Calculated properties

formula & symmetry & system & method & remark & net spin on the atom (in its Voronoi cell) [electrons] \\
\hline
Hf1 O2 & Pca21, #29 & Y–Zr complex (Y(Hf)–Zr(Hf)), charge +1, spin 1, about C1 symmetry, nucleus: Hf with 7 O at 2.02 to 2.18 Å, 2.18 Å from the atom with the most spin & DD-PBE0 on HSE06 geometries & the electron may be partly the host's own & -0.023 \\